Calculated properties

monoclinic Nb2V2Pt (P2/m, No. 10) / PBEsol / formation energy per atom: -0.2 eV atom⁻¹
triclinic Pt7Ni4 (P-1, No. 2) / MEAM (force field) (remark: without LO-TO splitting) / highest optical phonon frequency at Γ: 205 cm^-1
orthorhombic LiZn2ScO4 (Aem2, No. 39) / PBEsol / volume per atom: 12 A^3/atom
cubic VCu3 (Fm-3m, No. 225) / PBEsol / second-order elastic constant C44: 136.3 GPa / ν_VRH: 0.352